Simulation summary

## tetragonal CdPb3O4 (space group P4mm)
PBE+D3(BJ) results
heat of formation: -1.03 eV/atom

## monoclinic Se (space group C2/m)
SCAN results
remark: doubtful: the k-mesh, or the interpolation on it, may be too coarse
density of electronic states g(E) within roughly 0.2 eV on either side of the Fermi level: 0.135 states/eV per atom

## orthorhombic Sc2Mo4Al3C3 (space group Cmcm), +1.6% biaxial strain in the (001) plane
SevenNet-0 (machine-learned potential) results
strain-induced change in total energy: 4.528 meV per atom
direction-averaged in-plane stress σ_ip (positive for tension): 3.129 GPa

## orthorhombic LiInSe2 (space group Pna21)
PBE0@PBE results
computed band gap: 3.12 eV
lab value: band gap 2.86 eV (orthorhombic, direct)